Calculated properties

Crystal  Space group  Theory  Remark  E_mix (ref. InN and AlN, both Fm3̄m) [meV/atom]
cubic ordered Al₀.₂₅In₀.₇₅N  Pm3̄m  DFT (PBEsol)  doubtful: the cell and its end members may not have kept one structure  185.3